Calculated properties

Within LAK ΔSCF on r2SCAN geometries, a Ga atom (neighbours O at 1.81, 1.83 and 1.83 Å; H at 1.64 Å; nearest metal Zn at 2.68 Å; 1.64 Å from the defect) at an O vacancy holding one H (charge +1; as H on metal; the missing O was bonded to 2 Ga and 1 Zn; nearest metals Ga at 1.8 Å, Ga at 1.9 Å, Zn at 2.6 Å, Zn at 3.0 Å and Zn at 3.2 Å) in low-density amorphous structure of InGaZnO4 at 5.24 grams per cubic centimetre (remark: not checked against measurements; a learned potential made the glass; without the cell's charged background, about 0.2 eV higher per unit of positive charge) is found to have a core-level Ga 2p binding-energy shift (relative to its element's mean in the defect-free film) of 0.23 eV.